| crystal | space group | system | functional | WF [eV] |
|---|---|---|---|---|
| Ba<sub>2</sub>NiGe(11-20) | No. 160 | 8.5 Å thick film | rev-vdW-DF2 | 2.63 |
| Ti2RuRh | Fm-3m | (110) surface, 6.5 Å film | DFT-PBEsol | 4.52 |
| TiNi4P2 | P42/mnm | (001) surface, 8.8 Å film | DFT (LDA) | 4.86 |
| La<sub>8</sub>Al<sub>2</sub>Ge(001) | No. 12 | 13.4 Å thick film | DFT-HSE06 | 2.71 |
| HfTi<sub>2</sub>N<sub>2</sub>(100) | No. 71 | 9.3 Å thick film | DFT-r2SCAN | 3.25 |
| Sc<sub>6</sub>Zn<sub>5</sub>Sn | - | (010)-cut slab, thickness ≈ 7 Å, indexed as {110} in the underlying cubic cell, Zr substituted for the outermost Sc | DFT-r2SCAN | 3.86 |
| Mn<sub>4</sub>GeS<sub>8</sub>(001) | No. 216 | 9.3 Å thick film | DFT-PBEsol | 4.98 |
| LaPtAuAl<sub>2</sub> | - | (100)-cut slab, film thickness ~9 Å, plane indexed on the ordered lattice, Cd replacing the outermost Al atoms | WC | 3.89 |
| Cr<sub>2</sub>PdTe<sub>6</sub> | No. 162 | 2D slab, N = 2 layers | vdW-DF-C09 | 4.99 |
| WSeTe | C2/m | sheet, 1 layer | rev-vdW-DF2 | 4.79 |
| TaSiP(100) | No. 129 | 5.1 Å thick film | r2SCAN+SOC | 4.85 |
| BaZn<sub>2</sub>InSn | - | (100)-cut slab, thickness t ≈ 9 Å (ordered-cell indices) | DFT-PBEsol | 3.59 |
| BaRh<sub>2</sub>GeP(100) | No. 107 | 8.0 Å thick film | DFT-PBEsol | 3.90 |
| Rh<sub>2</sub>Ni<sub>3</sub>(001) | No. 71 | 12.8 Å thick film | DFT-r2SCAN | 4.63 |
| RhPt<sub>3</sub>(11-20) | No. 166 | 8.2 Å thick film | vdW-DF-cx | 5.10 |
| NpPd3 | P63/mmc | (0001) surface, 16.5 Å film | DFT (LDA) | 4.20 |
| TiCu<sub>2</sub>(100) | No. 63 | 15.7 Å thick film | MS-PBEl | 4.75 |
| CrRh2Te4 | C2/m | (001) surface, 11.8 Å film | DFT-PBEsol | 4.77 |
| Ti<sub>2</sub>Si(10-10) | No. 194 | 7.6 Å thick film | DFT-PBEsol | 4.12 |
| ScMnGe(001) | No. 129 | 13.4 Å thick film | DFT-PBEsol | 3.23 |
| V<sub>2</sub>MoO<sub>6</sub>(001) | No. 136 | 8.2 Å thick film | DFT-HSE06 | 4.22 |
| Bi<sub>2</sub>AsS(11-20) | No. 166 | 8.0 Å thick film | r2SCAN+SOC | 4.18 |
| Pd<sub>4</sub>Au<sub>4</sub>Bi | - | (100)-cut slab, thickness t ≈ 9 Å (ordered-cell indices) | DFT-PBEsol | 4.79 |
| LiNbOsSn(110) | No. 216 | 11.1 Å thick film | DFT-PBEsol | 4.19 |